Computed values

We ran transition-state theory on ωB97M-V//r²SCAN+rVV10 on the reaction [C2H3O2]* + Hf(OiPr)4 → OiPr* + [C2H3O2]Hf(OiPr)3 (Hf(OiPr)4 = tetraisopropoxohafnium) at a full inhibitor layer of acetic acid (bound by AcOH + OH* → C2H3O2* + H2O; 3.4 per nm²) on amorphous SiO2 surface bearing 4.1 OH groups per nm² (at a gas pressure of 10 Pa, in a 1.45 nm² simulation cell) (remark: not checked against measurements; an unconfirmed saddle; one patch of a glass that a learned potential made; the slab has a lower form; with estimated vibrations) and found that its base-10 logarithm of the per-site net rate in s⁻¹ at 150 °C, assuming no competing reactions is 3.2, its base-10 logarithm of the per-site net rate in s⁻¹ at 250 °C, assuming no competing reactions is 3.5 and its base-10 logarithm of the per-site net rate in s⁻¹ at 350 °C, assuming no competing reactions is 2.1.

We ran transition-state theory on optB88-vdW//r²SCAN+rVV10 on the reaction C2H3O2* + H2O → AcOH + OH* at a full inhibitor layer of acetic acid (bound by AcOH → C2H3O2* + ½ H2; 5.6 per nm²) on TiN (100), bare (at a gas pressure of 10 Pa, in a 1.78 nm² simulation cell) (remark: r2SCAN+rVV10 missed its lab check on layers' densities and losses; a higher saddle may lie on the way; the saddle may be that of another motion; the top comes before the co-reactant splits) and found that its base-10 logarithm of the per-site net rate in s⁻¹ at 150 °C, assuming no competing reactions is -11.7, its base-10 logarithm of the per-site net rate in s⁻¹ at 250 °C, assuming no competing reactions is -8.3, its base-10 logarithm of the per-site net rate in s⁻¹ at 350 °C, assuming no competing reactions is -6.0 and its base-10 logarithm of the per-site net rate in s⁻¹ at 450 °C, assuming no competing reactions is -4.4.

We ran transition-state theory on optB88-vdW//r²SCAN+rVV10 on the reaction C6H6 → C6H5* + H* (by C-H scission) on clean W(110) (at a gas pressure of 10 Pa, in a 1.13 nm² simulation cell) (remark: r2SCAN+rVV10 missed its lab check on sticking probabilities; assumes that the H is carried off) and found that its base-10 logarithm of the per-site net rate in s⁻¹ at 150 °C, assuming no competing reactions is 4.2, its base-10 logarithm of the per-site net rate in s⁻¹ at 250 °C, assuming no competing reactions is 4.4, its base-10 logarithm of the per-site net rate in s⁻¹ at 350 °C, assuming no competing reactions is 4.4 and its base-10 logarithm of the per-site net rate in s⁻¹ at 450 °C, assuming no competing reactions is 4.3.

We ran transition-state theory on r²SCAN+rVV10 on the reaction O-H* + Ru(tmm)(CO)3 → O-Ru(CO)3(tmm·H)* (Ru(tmm)(CO)3 = tricarbonyl(trimethylenemethane)ruthenium) at a full inhibitor layer of trimethoxy(propyl)silane (bound by Si(nPr)(OMe)3 + H* → SiC5H13O2* + CH4O; 2.5 per nm²), less one molecule per cell, on amorphous HfO2 surface bearing 6.7 OH groups per nm² (at a gas pressure of 10 Pa, in a 1.19 nm² simulation cell) (remark: not checked against measurements; one patch of a glass that a learned potential made; other bonds change too; with estimated vibrations) and found that its base-10 logarithm of the per-site net rate in s⁻¹ at 150 °C, assuming no competing reactions is -10.7, its base-10 logarithm of the per-site net rate in s⁻¹ at 250 °C, assuming no competing reactions is -9.0 and its base-10 logarithm of the per-site net rate in s⁻¹ at 350 °C, assuming no competing reactions is -8.2.

We ran transition-state theory on r²SCAN+rVV10 on the reaction MoCl5 → MoCl4* + Cl* on clean Ir(111) (at a gas pressure of 10 Pa, in a 1.02 nm² simulation cell) (remark: this method missed its lab check on sticking probabilities; the product can fall back, so it assumes a further step that takes 1 s) and found that its base-10 logarithm of the per-site net rate in s⁻¹ at 150 °C, assuming no competing reactions is 3.4, its base-10 logarithm of the per-site net rate in s⁻¹ at 250 °C, assuming no competing reactions is 2.9, its base-10 logarithm of the per-site net rate in s⁻¹ at 350 °C, assuming no competing reactions is 2.5 and its base-10 logarithm of the per-site net rate in s⁻¹ at 450 °C, assuming no competing reactions is 2.3.

When the reaction Mo(cht)(CO)2* + H2 → MoH(CO)2(cht·H)* on amorphous Si3N4 slab with coverages of 4.3 NH2 nm⁻² and 4.3 NH nm⁻², holding the Mo(cht)(CO)2 fragment left when Mo(cht)(CO)3 loses CO (at a gas pressure of 10 Pa, in a 1.16 nm² simulation cell) is calculated with transition-state theory on rev-vdW-DF2//r²SCAN+rVV10 (remark: not checked against measurements; a lower path may exist; its edge-sharing tetrahedra may be unusually reactive; one patch of a glass that a learned potential made; the product can fall back, so it assumes a further step that takes 1 s; the slab has a lower form), the base-10 logarithm of the per-site net rate in s⁻¹ at 150 °C, assuming no competing reactions is -17.7, the base-10 logarithm of the per-site net rate in s⁻¹ at 250 °C, assuming no competing reactions is -16.4, the base-10 logarithm of the per-site net rate in s⁻¹ at 350 °C, assuming no competing reactions is -15.5 and the base-10 logarithm of the per-site net rate in s⁻¹ at 450 °C, assuming no competing reactions is -14.9.

We ran transition-state theory on r²SCAN+rVV10 on the reaction Hf(NMe2)4 → C8H23HfN4* + H* (by C-H scission; Hf(NMe2)4 = tetrakis(dimethylamido)hafnium) on bare Mo(110) (1.12 nm² cell, gas at 10 Pa) (remark: this method missed its lab check on sticking probabilities) and found that its base-10 logarithm of the per-site net rate in s⁻¹ at 150 °C, assuming no competing reactions is 4.1, its base-10 logarithm of the per-site net rate in s⁻¹ at 250 °C, assuming no competing reactions is 4.1, its base-10 logarithm of the per-site net rate in s⁻¹ at 350 °C, assuming no competing reactions is 4.0 and its base-10 logarithm of the per-site net rate in s⁻¹ at 450 °C, assuming no competing reactions is 4.0.

We ran transition-state theory on HSE06-D3(BJ)//r²SCAN+rVV10 on the reaction APTES → C9H22NO3Si* + H* (by N-H scission; APTES = (3-aminopropyl)triethoxysilane) on amorphous Al2O3 with 7.2 OH per nm² (1.11 nm² cell, gas at 10 Pa) (remark: r2SCAN+rVV10 missed its lab check on sticking probabilities; crowded by its periodic images; one patch of a glass that a learned potential made; the product can fall back, so it assumes a further step that takes 1 s; the slab has a lower form; with estimated vibrations) and found that its base-10 logarithm of the per-site net rate in s⁻¹ at 150 °C, assuming no competing reactions is -15.7, its base-10 logarithm of the per-site net rate in s⁻¹ at 250 °C, assuming no competing reactions is -12.9, its base-10 logarithm of the per-site net rate in s⁻¹ at 350 °C, assuming no competing reactions is -11.1 and its base-10 logarithm of the per-site net rate in s⁻¹ at 450 °C, assuming no competing reactions is -11.4.

When the reaction HfCp(NMe2)3 → Hf(C5H5)(NMe2)2* + NMe2* (HfCp(NMe2)3 = (cyclopentadienyl)tris(dimethylamido)hafnium) at a full inhibitor layer of N,N-dimethylaniline (bound by PhNMe2 → C8H10N* + ½ H2; 1.9 per nm²) on clean Ru(0001) (at a gas pressure of 10 Pa, in a 1.57 nm² simulation cell) is calculated with transition-state theory on r²SCAN+rVV10 (remark: not checked against measurements; from a constrained structure, not a true saddle; the final products' energy is unknown; the inhibitors move aside, over an unknown barrier; with estimated vibrations), the base-10 logarithm of the per-site net rate in s⁻¹ at 150 °C, assuming no competing reactions is -31.7, the base-10 logarithm of the per-site net rate in s⁻¹ at 250 °C, assuming no competing reactions is -27.0 and the base-10 logarithm of the per-site net rate in s⁻¹ at 350 °C, assuming no competing reactions is -23.7.

When the reaction Hf(NMe2)4 → Hf(NMe2)3* + NMe2* (Hf(NMe2)4 = tetrakis(dimethylamido)hafnium) at a full inhibitor layer of iodoethane (bound by EtI → C2H5* + I*; 2.7 per nm²) on clean Cu(111) (at a gas pressure of 10 Pa, in a 1.48 nm² simulation cell) is calculated with transition-state theory on optB88-vdW//r²SCAN+rVV10 (remark: not checked against measurements; an unconfirmed saddle; the inhibitors move aside, over an unknown barrier; the product can fall back, so it assumes a further step that takes 1 s; with estimated vibrations), the base-10 logarithm of the per-site net rate in s⁻¹ at 150 °C, assuming no competing reactions is -18.8, the base-10 logarithm of the per-site net rate in s⁻¹ at 250 °C, assuming no competing reactions is -18.7 and the base-10 logarithm of the per-site net rate in s⁻¹ at 350 °C, assuming no competing reactions is -18.7.

When the reaction C4H12NOSi* + H* → C4H13NOSi at a full inhibitor layer of bis(dimethylamino)dimethylsilane (bound by SiMe2(NMe2)2 + H* → SiC4H12N* + C2H7N; 1.4 per nm²) on Cu native-oxide surrogate, Cu2O(100) with 5.6 bridging OH per square nanometer (in-plane cell area 1.43 nm²) is calculated with transition-state theory on HSE06-D3(BJ)//r²SCAN+rVV10 (remark: r2SCAN+rVV10 missed its lab check on layers' densities and losses; a higher saddle may lie on the way; its electronic state is in doubt; the saddle may be that of another motion), the base-10 logarithm of the per-site net rate in s⁻¹ at 150 °C, assuming no competing reactions is -32.6, the base-10 logarithm of the per-site net rate in s⁻¹ at 250 °C, assuming no competing reactions is -22.6, the base-10 logarithm of the per-site net rate in s⁻¹ at 350 °C, assuming no competing reactions is -15.9 and the base-10 logarithm of the per-site net rate in s⁻¹ at 450 °C, assuming no competing reactions is -11.1.

When the reaction O-H* + HfCl4 → O-HfCl3* + HCl at a full inhibitor layer of acetic acid (bound by AcOH + OH* → C2H3O2* + H2O; 4.1 per nm²), less one molecule per cell, on amorphous TiO2 surface bearing 4.1 OH groups per nm² (at a gas pressure of 10 Pa, in a 1.46 nm² simulation cell) is calculated with transition-state theory on r²SCAN+rVV10 (remark: not checked against measurements; one patch of a glass that a learned potential made; with estimated vibrations), the base-10 logarithm of the per-site net rate in s⁻¹ at 150 °C, assuming no competing reactions is 4.2, the base-10 logarithm of the per-site net rate in s⁻¹ at 250 °C, assuming no competing reactions is 4.1 and the base-10 logarithm of the per-site net rate in s⁻¹ at 350 °C, assuming no competing reactions is 4.0.